The vacancy–vacancy complex (Vac_O–Vac_O) in cubic Y₂O₃ in No. 206 (charge -1, spin 1/2, about C2 symmetry, nucleus: Y with 5 O at 2.23 to 2.33 Å, 3.56 Å from the atom with the most spin, mean of 2 alike) was studied in PBEsol on HSE06 geometries (remark: hardly checked against measurements for such a metal; the orbital term is left out, and may be large; the isotropic part lacks core polarization), where its isotropic ⁸⁹Y hyperfine coupling a equals 2.37 MHz and its axial ⁸⁹Y hyperfine coupling b (A∥ = a + 2b) equals 0.41 MHz.